DFT results

Pb3Ge2Se2Te3 (Imm2)
functional: PET-MAD-S 1.6 (machine-learned potential)
remark: without LO-TO splitting
highest optical phonon frequency at Γ: 160 cm⁻¹

Hf2Sn3S4Se6 (P3m1)
functional: PET-OMat-S+D3(BJ) (machine-learned potential)
bulk elastic modulus: 36 GPa

Rb2Mg2H4ClF (I4/mmm)
functional: HSE06
bulk elastic modulus: 40 GPa

Sr3CaCl8 (I4/mmm)
functional: HSE06
theoretical E_g: 6.47 eV

SrMnCoAs2 (F222)
functional: SevenNet-0 (machine-learned potential)
bulk elastic modulus: 61 GPa

BaSrSn2N4 (I-4)
functional: PBEsol+D3(BJ)-ATM
volume: 16.9 A^3/atom

Pd2AgSn (P4/mmm), on the lattice of Au2AgSn
functional: HSE06
remark: doubtful
Fermi-surface average of v_F: 7.880 10⁵ m/s

SiSe2 (silicon diselenide) (I-42d), at 6 GPa
functional: MVS
theoretical lowest direct bandgap: 2.436 eV

Sn2PbSi (R3m)
functional: LDA
DOS within ~0.2 eV of E_F: 0.115 states/eV per atom

Nb2Ru (P-3m1), at 2 GPa
functional: MS0
DOS within ~0.2 eV of E_F: 0.416 states/eV per atom

NbPd2Zn3 (P4mm)
functional: LDA (VWN)
DOS within ~0.2 eV of E_F: 0.499 states/eV per atom

PbTiO3 (lead titanate) (Imma)
functional: BEEF-vdW
highest phonon frequency at q = 0 for the cell used in the calculation: 755.1 cm⁻¹

SrMgAuSi2 (I-4m2)
functional: PET-OMat-S (machine-learned potential)
C44: 52.37 GPa
ν_VRH: 0.222
longitudinal sound velocity v_l (polycrystalline): 4.675 km s⁻¹
shear sound speed (polycrystalline): 2.794 km s⁻¹
Debye temperature from elastic constants: 335.0 K

Zn4SSe3 (Cm)
functional: PBE0
theoretical lowest direct bandgap: 3.176 eV

Au2InSi3 (P-4m2)
functional: HSE06
DOS within ~0.2 eV of E_F: 0.320 states/eV per atom

CaAlYZn (P4mm)
functional: HSE06
DOS within ~0.2 eV of E_F: 0.459 states/eV per atom
Fermi-surface average of v_F: 5.258 10⁵ m/s

15R-zinc sulfide, -4.5% uniaxial strain along [1-100]
functional: r2SCAN
energy relative to the unstrained structure: 12.01 meV/atom
uniaxial stress (tension positive): -4.257 GPa

Ga3AlP4 (R3m), -2.4% uniaxial strain along [0001], other dimensions held
functional: HSE06
theoretical lowest direct bandgap: 2.410 eV

Sr2LaTaO6 (C2/m), on the lattice of Ba2LaTaO6
functional: HSE06
mean nearest-neighbour distance: 2.176 Å
⟨d_NN⟩ (Sr site, 5-fold coordination): 2.642 Å

PdNi3Si4 (Amm2), +2% biaxial strain in the (100) plane, other dimensions held
functional: HSE06
theoretical E_g: 0.00 eV

HfV2N (P4/nmm), on the lattice of HfTa2N
functional: PBEsol
total magnetic moment per atom: 0.11 μB/atom

MgZr3Ir2NiAl2 (Amm2)
functional: PET-OMat-S (machine-learned potential)
remark: without LO-TO splitting
highest optical phonon frequency at Γ: 310 cm⁻¹

Pb3Sn3SeS5 (Cm), +1.5% biaxial strain in the (100) plane
functional: HSE06
d_max from Pb to its first coordination shell: 2.795 Å
perpendicular strain ε_⊥ along the (100) normal: -0.953 %

MnCuP4 (P2/m)
functional: SevenNet-l3i5 (machine-learned potential)
wavenumber of the lowest-lying optical phonon at the Brillouin zone centre (negative if imaginary): 100.1 cm⁻¹